## Cu(111) (clean surface), (cyclopentadienyl)tris(dimethylamido)hafnium adsorbed on a full inhibitor layer of acetic acid (bound by AcOH → C2H3O2* + ½ H2; 6.7 per nm²), less one molecule per cell,, A = 1.48 nm² per cell
optB88-vdW//r2SCAN+rVV10 results
remark: not checked against measurements
adsorption energy of the intact molecule, negative when bound: -0.87 eV

## AlN(0001) slab in which three of every four top aluminum atoms carry NH<sub>2</sub> and the fourth carries NH<sub>3</sub>, MoCl5 adsorbed, A = 1.00 nm² per cell
HSE06-D3(BJ)//r2SCAN+rVV10 results
remark: not checked against measurements; includes a surface proton's move; the polar slab has an unscreened field
adsorption energy of the intact molecule, negative when bound: -1.76 eV

## clean TiN(100), tricarbonyl(2,3-dimethylbutadiene)ruthenium adsorbed on a full inhibitor layer of ethanol (bound by EtOH → C2H5O* + ½ H2; 6.7 per nm²), A = 1.78 nm² per cell
rev-vdW-DF2//r2SCAN+rVV10 results
remark: not checked against measurements
adsorption energy of the intact molecule, negative when bound: -0.38 eV

## bare W(110), tetrakis(dimethylamido)molybdenum adsorbed on a full inhibitor layer of acetic acid (bound by AcOH → C2H3O2* + ½ H2; 7.4 per nm²), 1.48 nm² cell
optB88-vdW//r2SCAN+rVV10 results
remark: not checked against measurements
adsorption energy of the intact molecule, negative when bound: -0.72 eV

## amorphous SiO<sub>2</sub> surface with an OH density of 4.1 nm⁻², Mo(C6H6)2 adsorbed on a full inhibitor layer of acetic acid (bound by AcOH + OH* → C2H3O2* + H2O; 3.4 per nm²), less one molecule per cell,, A = 1.45 nm² per cell
r2SCAN+rVV10 results
remark: not checked against measurements; a structure isn't fully relaxed; one patch of a glass that a learned potential made; the slab has a lower form
adsorption energy of the intact molecule, negative when bound: -0.58 eV

## amorphous Si<sub>3</sub>N<sub>4</sub> with surface densities of 4.3 NH<sub>2</sub> and 4.3 NH per nm², tricarbonyl(trimethylenemethane)ruthenium adsorbed on a full inhibitor layer of butyltrihydroxysilane (bound by Si(nBu)(OH)3 + NH2* → SiC4H11O3* + NH3; 3.4 per nm²), A = 1.16 nm² per cell
ωB97M-V//r2SCAN+rVV10 results
remark: not checked against measurements; one patch of a glass that a learned potential made; the slab has a lower form
adsorption energy of the intact molecule, negative when bound: -0.62 eV

## Ru(0001) (clean surface), HfCl4 adsorbed on a full inhibitor layer of ethanethiol (bound by EtSH → C2H5S* + ½ H2; 6.3 per nm²), less one molecule per cell,, A = 1.57 nm² per cell
rev-vdW-DF2//r2SCAN+rVV10 results
remark: not checked against measurements
adsorption energy of the intact molecule, negative when bound: -0.20 eV

## bare Mo(110), tricarbonyl(cycloheptatriene)molybdenum adsorbed on a full inhibitor layer of acetylacetone (enol) (bound by Hacac → C5H7O2* + ½ H2; 3.3 per nm²), 1.54 nm² cell
optB88-vdW//r2SCAN+rVV10 results
remark: not checked against measurements
adsorption energy of the intact molecule, negative when bound: -0.81 eV